Computed values

AgCrTiS4 (silver chromium titanium sulfide) (I212121), As dopant on a S site (AsS) (next to 1 Ag, 2 Cr and 1 Ti), site fraction 1/16 | DFT-HSE06 (remark: doubtful: it includes the strain energy of another functional's geometry) | energy of substitution 2.4 eV
Cr5Pt3 (Cmmm), Al substituting for Pt (next to 8 Cr and 4 Pt), 1 in 12 | DFT-PBEsol (remark: doubtful: the cells may be in different spin or electronic states, so their differences needn't come from the stated change) | electronic density of states near the Fermi level (within about 0.4 eV) 0.895 states/eV per atom | spin polarisation near the Fermi level 5.32 % | total spin magnetic moment of the cell 0.382 Bohr magnetons
Ca3Ag2Ge4 (C2/m), Sb substituting for Ge (3-fold site), 1 in 12 | DFT-r2SCAN | electronic density of states near the Fermi level (within about 0.4 eV) 0.330 states/eV per atom
Pb4SnSe4Te (Cm) | DFT-HSE06 | enthalpy of formation -0.5 eV per atom